First-principles data

Crystal; System; Theory; Remark; Result
cassiterite (SnO2); Os-for-Sn substitution, charge +1, spin 3/2, about D2h symmetry, nucleus: O with 3 Sn at 2.05 to 2.08 Å, 3.79 Å from the atom with the most spin, mean of 4 alike; PBEsol on HSE06 geometries; -; "a_iso(¹⁷O) -4.41 MHz; ¹⁷O dipolar hyperfine coupling T (A∥ = a_iso + 2T) -0.69 MHz; eQV_zz/h at the ¹⁷O nucleus 6.64 MHz; spin density integrated over the atom's Voronoi cell 0.019 electrons"
amorphous oxide of Ga and Zn in the atomic ratio 1:5; Ga atom (bonded to 4 O at 1.82 to 1.85 Å), defect-free, melt-quenched sample 3; LAK on r²SCAN geometries; "such values missed their lab check; a learned potential made the glass"; ⁷¹Ga NMR quadrupolar coupling parameter C_Q -7.5 MHz